Calculated properties

Q: What does transition-state theory on optB88-vdW//r2SCAN+rVV10 (no better than guessing on published processes) give for the initial uptake of Mo(CO)6 after the inhibitor pivalic acid (100 Pa; a full layer wherever it stays) on clean Mo(110) surface versus an a-SiO2 surface with 4.1 OH groups per nm² (gas-phase precursor at a pressure of 10 Pa) (remark: r2SCAN+rVV10 missed its lab check on sticking probabilities; first steps on ideal surfaces, not a film's selectivity; one patch of a glass that a learned potential made; the slab has a lower form; this approach missed its lab check on selectivity; uptake on Mo(110) is rough)?
A: The log10 of the relative uptake rate on Mo(110) versus SiO2 at 250 °C is -11.2.